Computed values

a-HfO2 with 6.7 OH per nm², modified by swapping OH for Cl at 1.7 per nm², recoil ejection of Cl from the surface, Cl sitting 2.32 Å below the top atom, 2-fold coordinated to substrate Hf, one run after a 6.859 eV kick straight out along the normal, lateral cell area 1.19 nm², 0 K
functional: r2SCAN molecular dynamics
remark: a learned potential made the glass
gain in potential energy (at 8.74 fs): 0.45 eV
gain in potential energy (at 17.74 fs): 1.17 eV
gain in potential energy (at 26.74 fs): 1.81 eV
gain in potential energy (at 37.24 fs): 2.44 eV
gain in potential energy (at 47.74 fs): 2.97 eV
gain in potential energy (at 59.74 fs): 3.47 eV

Cl/Si(100) at a coverage of 10.2 atoms/nm² (starting from the clean p(2×2) buckled-dimer surface), one impact of a neutral 35 eV Ar atom, 0° incidence, aimed 0.1 Å from the midpoint of the widest opening between the uppermost atoms, line of flight 0.29 Å from a Cl atom lying 1.1 Å beneath the top and 0.60 Å from a Si atom lying 3.0 Å beneath the top, T_slab = 0 K, depths below the topmost host atom (negative above)
functional: r2SCAN molecular dynamics
remark: one trajectory, not a mean
gain in potential energy (at 1 fs): -0.01 eV
gain in potential energy (at 6 fs): 0.08 eV
gain in potential energy (at 11 fs): 1.16 eV
gain in potential energy (at 16.3 fs): 7.73 eV
gain in potential energy (at 21.5 fs): 18.14 eV
gain in potential energy (at 24.8 fs): 15.39 eV

Mo(110)(2×1)-O at half-monolayer coverage, threefold-hollow sites, one impact of a neutral 35 eV Ar atom, incidence 0° from the normal, target 0.1 Å from the outermost atom, O, straight path 0.10 Å from O elevated 1.1 Å above the top and 1.65 Å from Mo at the top, T_slab = 0 K, depth counted down from the host's highest atom, negative above
functional: r2SCAN molecular dynamics
remark: one trajectory, not a mean
gain in potential energy (at 73.2 fs): 18.30 eV
gain in potential energy (at 91.4 fs): 19.08 eV
gain in potential energy (at 109.5 fs): 23.82 eV
gain in potential energy (at 127.5 fs): 23.26 eV
gain in potential energy (at 169.4 fs): 18.20 eV
gain in potential energy (at 336.1 fs): 15.73 eV

(100) surface of TiN, initially bare, with 11.2 hydrogen atoms added per square nanometer, recoil ejection of TiH from the surface, TiH launched outward along the surface normal with 8.857 eV, all its atoms moving at one velocity, 4 Ti-N and 1 Ti-H surface bonds, Ti 2.67 Å below the highest atom, 0.71 nm² cell at 0 K, single run
functional: r2SCAN molecular dynamics
gain in potential energy (at 107.63 fs): 7.29 eV
gain in potential energy (at 139.13 fs): 7.47 eV
gain in potential energy (at 176.63 fs): 7.34 eV
gain in potential energy (at 218.63 fs): 7.70 eV

rearranged form of amorphous Al2O3 with F, recoil ejection of F from the surface, kick along the outward normal to the F atom, which has 1 F-Al bond to the surface and is outermost, 1.11 nm² cell at 0 K, one trajectory after a recoil of 8.471 eV
functional: r2SCAN molecular dynamics
remark: a learned potential made the glass
gain in potential energy (at 6 fs): 1.52 eV
gain in potential energy (at 12.91 fs): 3.35 eV
gain in potential energy (at 19.71 fs): 4.55 eV
gain in potential energy (at 29.48 fs): 5.67 eV
gain in potential energy (at 41.2 fs): 6.39 eV
gain in potential energy (at 54.76 fs): 6.85 eV